First-principles data

1. GeSSe (space group I212121, orthorhombic): r2SCAN formation energy -0.36 eV per atom
2. Ca4O3F2 (space group C2/m): r2SCAN formation energy -3.49 eV per atom
3. CuInSb (copper indium antimonide) (space group P3m1, trigonal): SevenNet-l3i5 (machine-learned potential) formation energy 0.05 eV per atom
4. Zn4HgSe2Te3 (space group R3m, rhombohedral): mBEEF (remark: doubtful: it includes the strain energy of another functional's geometry) formation energy -0.49 eV per atom
5. CaYSe2 (space group R-3m): rVV10 formation energy -1.89 eV per atom
6. BiPO4 (bismuth phosphate) (space group Cmcm, orthorhombic): r2SCAN formation energy -2.09 eV per atom; vs measured: BiPO4 (monoclinic, P21/c): formation enthalpy = -1173 kJ/mol, or -2.026 eV/atom
7. Ti-Co-Bi compound TiCoBi (space group F-43m, cubic): r2SCAN formation energy -0.29 eV per atom
8. La-Co-In compound LaCoIn5 (space group P4/mmm, tetragonal): PET-OMat-S (machine-learned potential) formation energy -0.30 eV per atom
9. W3Mn (space group Fm-3m): revTPSS formation energy 0.12 eV per atom
10. Ta2Si3Ge5 (space group R3m): PET-OMat-S (machine-learned potential) formation energy 0.47 eV per atom
11. B5AlP4As2 (space group P3m1, trigonal): PBEsol formation energy -0.11 eV per atom
12. CaCd2O3 (space group P-3m1): LDA formation energy -1.95 eV per atom